Computed values

formula & space group & theory & result \\
\hline
BaMg4Ga & Pmma, #51 & r²SCAN & bare Drude plasma energy 2.94 eV; smallest principal value of unscreened ħω_p 2.19 eV; lowest plasmon excitation energy 9.92 eV; plasmonic quality factor −ε1/ε2 at 633 nm 0.30; solar absorptance at zero transmittance 35 %; daylight transmittance of a 10 nm film 17 % \\
C4H8N2O5 & Pnma, #62 & r2SCAN+rVV10 & ΔE_hull 88 meV per atom; cohesive energy 4.61 eV atom⁻¹; density 1.71 g/cc \\
Sc6Se5S & C2/m, #12 & r²SCAN & stiffness coefficient c46 14.6 GPa \\
La4RuGe3 & Pmm2 & r²SCAN & net magnetization 0.0 μ_B/atom \\